{"formula": "ferroelectric orthorhombic hafnium(IV) oxide", "case": "Y–H defect pair (Y_Hf–H_i), charge +1, spin 1/2, about C1 symmetry, nucleus: Hf with 7 O at 2.03 to 2.31 Å, 4.53 Å from the atom with the most spin", "xc": "DD-PBE0 on HSE06 geometries", "remark": "the electron may be partly the host's own; the isotropic part lacks core polarization", "isotropic ¹⁷⁷Hf hyperfine coupling a [MHz]": 1.76, "axial ¹⁷⁷Hf hyperfine coupling b (A∥ = a + 2b) [MHz]": 2.37}